Computed values

- PtIn4 (Im-3m): r2SCAN density 8.60 g/cm³, cohesive energy 3.24 eV/atom, states at Fermi level 0.479 per eV per atom
- Fe2O3 (Ia-3): PBEsol+DMFT at 600 K magnetic ions' share of the states at the poorer edge of that gap 40 %
- Zn2Nb2Se5 (P1): r2SCAN+rVV10 largest atomic moment 0.61 μB, magnetisation 0.00 T, size of the spin polarisation at Fermi level 2 %, lead of parallel spins over the best other order -117 meV per magnetic atom
- W2MoN6 (I41/amd): HSE06 calculated least direct gap 1.14 eV